rev-vdW-DF2 run on otherwise Cl-terminated Si(001)-2×1, band of the symmetric As-Cl stretch of Cl bonded to As (one mode per cell) at the reacting site after the step AsCl3(g) → AsCl2* + Cl* (at the two atoms of one dimer (bare Si and bare Si)), 2.4 nm² cell (remark: the product may have lower forms) finished: avg. bond length (stretching bonds) = 2.201 angstrom
rev-vdW-DF2 run on α-cristobalite SiO₂(101) with a single-silanol density of 4.9 nm⁻², band of the O-H stretch of OH bonded to Si (the lower in wavenumber of 2 such; one mode per cell) at the reacting site before the step O-SiH2I* + H2O → O-SiH2(OH)* + HI (earlier: SiH2I2 binds at O-H and loses I as HI), 1.6 nm² cell finished: avg. bond length (stretching bonds) = 0.979 angstrom
rev-vdW-DF2 run on clean AlN(10-10), band of the N-H stretch of weakly hydrogen-bonded NH2 bonded to Al and N (one mode per cell) at the reacting site after the step N2H4(g) → N2H3* + H* (at two bonded surface atoms (bare Al and bare N)), 1.2 nm² cell (remark: the product may have lower forms) finished: avg. bond length (stretching bonds) = 1.044 angstrom
rev-vdW-DF2 run on β-Si₃N₄(0001) covered with NH₂ (6.0 nm⁻²) and NH (6.0 nm⁻²), band of the antisymmetric N-H stretch of weakly hydrogen-bonded NH2 bonded to Hf and Si (one mode per cell) at the reacting site after the step N-H* + Hf(OMe)4 → N-Hf(OMe)3* + MeOH, 1.5 nm² cell (remark: the product may have lower forms) finished: avg. bond length (stretching bonds) = 1.021 angstrom
r2SCAN+rVV10 run on hydroxylated (-111) face of monoclinic-phase HfO₂ with singly coordinated OH at 2.3 nm⁻² and bridging OH at 2.3 nm⁻², band of the O-H stretch of hydrogen-bonded OH bonded to two Hf (the highest in wavenumber of 3 such; one mode per cell) at the reacting site after the step (O)2HfCl2* + H2O → (O)2HfCl(OH)* + HCl (earlier: HfCl4 binds at O-H and loses Cl as HCl, then the grafted group loses Cl as HCl to another O-H), 1.3 nm² cell (remark: the product may have lower forms) finished: avg. bond length (stretching bonds) = 0.970 angstrom, Cartesian harmonic force constant k coupling the two atoms along their bond = 44.9 eV/Å², hydrogen-to-oxygen distance in the hydrogen bond = 1.95 angstrom
PBEsol run on 4H-SiC(0001) passivated with one OH group per surface silicon, band of the Si-O stretch of OH bonded to Si (mixed with the motion of the slab's own bonds; the higher in wavenumber of 2 such; one mode per cell), 1.0 nm² cell (remark: an idealized termination) finished: avg. bond length (stretching bonds) = 1.665 angstrom
PBEsol run on bare (110)-oriented Mo, band of the antisymmetric Mo-N stretch of NH2 bonded to two Mo (one mode per cell) at the reacting site after the step NH3 → NH2* + H* (NH3 dissociates at a bond to H), 1.1 nm² cell (remark: the product may have lower forms) finished: avg. bond length (stretching bonds) = 2.154 angstrom
rev-vdW-DF2 run on Ge(100)-(2×1):H with one H bonded to each Ge of every dimer, band of the antisymmetric Hf-N stretch of N bonded to two C and Hf (mixed with the rock of CH3 bonded to N; 2 modes per cell) at the reacting site after the step Ge-H* + Hf(NMe2)4 → Ge-Hf(NMe2)3* + HNMe2, 1.3 nm² cell (remark: the product may have lower forms) finished: avg. bond length (stretching bonds) = 2.013 angstrom
rev-vdW-DF2 run on fluorinated α-Al2O3(0001), with 15.3 bridging F per nm², band of the Al-F stretch of F bonded to two Al (mixed with the skeletal bend at Al bonded to three F and three O; motion of the slab's own bonds; 20 modes per cell), 1.4 nm² cell finished: avg. bond length (stretching bonds) = 1.770 angstrom